First-principles data

[AM05] Fe7Ga (I4/mmm), biaxially strained by -1.5% in the (110) plane: net moment = 2.05 μB/atom
[rVV10] AgCu2AlO4 (I-42m): net moment = 0.25 μB/atom
[HSE06+D3(BJ)] PtTiTe3S (P3m1), lattice fixed to that of PtPdTe3S: net moment = 0.05 μB/atom
[r²SCAN+rVV10] Hg2MnZnS2Se2 (P1), biaxially strained by -1.5% in the (001) plane: net moment = 0.00 μB/atom